DFT results

| compound | space group | case | functional | result |
|---|---|---|---|---|
| hexagonal Fe2Mg(10-10) | P63/mmc, No. 194 | film thickness 4.1 Å | DFT-PBEsol | magnetic moment 1.46 μB per atom |
| W4Ge3Si5 | Amm2 | As substituting for Si (next to 3 Ge, 2 Si and 5 W), 1 in 15 | SCAN+rVV10 | density of states within about 0.4 eV of the Fermi level 0.160 states/eV per atom |